Simulation summary

Compound, Space group, Case, Functional, Remark, Result, expt.
copper, "Fm-3m, No. 225", "cleavage through a sheet of Fe on Cu sites in the (111) plane, 4.52 Fe per nm² or 1 per 4 primitive cells of the plane, neutral cell, cut between atomic planes 2.06 Å apart, with Fe on the relaxed surface after cleaving", r²SCAN, -, work function (of the face with Fe) 4.8 eV, -
Mo(110) under 3% of biaxial tension, -, -, PBEsol, -, work function 4.6 eV, -
uncovered (0001) face of cobalt, -, -, PBEsol on r2SCAN+rVV10 geometries, -, work function 5.1 eV, -
RuAl, Pm-3m, "(6 -1 1) surface, unreconstructed, vicinal to Al-ended (100), lowest-energy edge termination in PBEsol at midway chemical potentials, whose least coordinated atom is Al with 6 neighbours, stoichiometric", LDA on rescaled PBEsol geometries, not checked against measurements, work function 3.8 eV, -
tungsten disilicide(101), "I4/mmm, No. 139", "outer planes as cut: W/Si/Si/W at depths of 0.0/1.0/2.0/3.0 Å, axes: 3.2 × 3.2 × 7.9 Å", optB88-vdW//rev-vdW-DF2, not checked against measurements, work function 4.2 eV, WSi2 (I4/mmm): work function 4.62 eV
Ta, Im-3m, "(310) surface, unreconstructed, vicinal to (110)", RPBE on rescaled PBEsol geometries, not checked against measurements, work function 3.7 eV, Ta (Im-3m): work function 4.25 eV (thermionic)
Rh(111) with one in four surface atoms substituted by Ti, -, -, RPBE, the added element's arrangement is assumed, work function 4.7 eV, -
Rh2Si(111), "Pnma, No. 62", "outer planes as cut: Si/Si/Rh/Rh at depths of 0.0/0.2/0.3/0.5 Å, axes: 5.5 × 3.9 × 7.4 Å", optB88-vdW//rev-vdW-DF2, not checked against measurements, work function 4.8 eV, -
1 ML pseudomorphic Ag/Ru(0001), -, -, RPBE, the added element's arrangement is assumed, work function 4.4 eV, -
Ir, Fm-3m, "(354) surface, unreconstructed, vicinal to (111)", LDA on rescaled PBEsol geometries, not checked against measurements, work function 5.6 eV, "Ir (fcc, Fm-3m): work function 5.3 eV (polycrystal)"
pentamolybdenum trisilicide(110), "I4/mcm, No. 140", "outer planes as cut: Si/Mo2/Si2/Mo2 at depths of 0.0/0.1/1.1/2.1 Å, axes: 9.7 × 9.7 × 4.9 Å", rev-vdW-DF2, not checked against measurements, work function 4.7 eV, -
scandium trialuminide(111), -, "L12 structure, unreconstructed", LDA on rescaled PBEsol geometries, not checked against measurements, work function 4.5 eV, -
TaSi2, P6422, "(10-12) surface, outer planes as cut: Ta/Ta/Si/Si at depths of 0.0/0.4/0.5/0.8 Å", optB88-vdW//rev-vdW-DF2, not checked against measurements; the surface reconstructs far from this termination, work function 4.3 eV, TaSi2 (P6222): work function 4.71 eV (298 K)
ZrSi2, Cmcm, "(021) surface, outer planes as cut: Si/Si/Si/Si at depths of 0.0/0.4/1.3/1.6 Å, axes: 3.7 × 14.8 × 3.7 Å", RPBE//rev-vdW-DF2, not checked against measurements; the surface reconstructs far from this termination, work function 4.7 eV, ZrSi2 (Cmcm): work function 3.95 eV
zirconium trialuminide(001), "I4/mmm, No. 139", "outer planes as cut: Al2/Zr/Al/Al2 at depths of 0.0/2.1/2.2/4.3 Å, axes: 4.0 × 4.0 × 17.3 Å", RPBE//rev-vdW-DF2, not checked against measurements, work function 4.2 eV, "ZrAl3 (phase not stated): work function 3.31 eV (1400 K, approximate)"
aluminum(111), "Fm-3m, No. 225", unreconstructed, RPBE on rescaled PBEsol geometries, not checked against measurements, work function 4.0 eV, "work function 4.24 eV (fcc, single crystal, (111) face)"
CuAl(110), "C2/m, No. 12", "outer planes as cut: Cu/Cu/Al/Cu at depths of 0.0/0.4/0.6/1.0 Å, axes: 12.1 × 4.1 × 6.9 Å", rev-vdW-DF2, not checked against measurements, work function 4.6 eV, -